CoCl2, sheet / GGA-PBEsol / largest spin moment on one atom: 2.471 μB